Calculated properties

rev-vdW-DF2 gives SiH$_{2}$Cl adsorbed on the F-precovered (14.5 nm⁻²), Si-terminated (112) surface of tetragonal MoSi$_{2}$ (in-plane cell area 1.24 nm²) (remark: this method missed its lab check on clean surfaces; the surface itself rearranges; the layer rearranges into a higher form than its reference, and a lower one may exist; the layer has a lower arrangement that the search missed; may include a further rebuilding of the surface) a formation energy referenced to gas-phase SiH$_{4}$, HCl and H$_{2}$ of -0.84 eV.

r²SCAN ΔSCF on r²SCAN+rVV10 geometries predicts that a Si atom (bonded to F and 3 C) of intact adsorbed SiMe3F on bare (100)-oriented silicon surface with asymmetric dimers in a primitive (2×2) pattern (0.85 nm⁻² coverage) (remark: its lab check passed, but had no case like this; at best metastable, as a reacted form is lower) has an initial-state contribution to the substrate-referenced silicon 2p3/2 binding-energy shift of 1.18 eV.

r2SCAN predicts that polar orthorhombic (Pca21) ZrO2 with Fe on 6.25% of the cation sites and compensating vacancies on 1.56% of the O sites (stress-free, one quasi-random Zr30Fe2O63 cell, uniform polarization reversal through the tetragonal structure) (remark: not checked against measurements) has a ferroelectric switching barrier of 32.2 meV per formula unit, an energy of the switched state referenced to the as-built state, dopants staying on the same sites of 23.1 meV per formula unit and a switched charge density along c divided by two (P$_{s}$) of 44.9 μC cm⁻².

ωB97X-D3(BJ) predicts that gaseous V(O)H2⁺ (triplet, rearranged, cation of: dihydridooxovanadium) has a r(V-O) of 1.524 angstrom and a d$_{min}$(V–H) of 2.104 angstrom.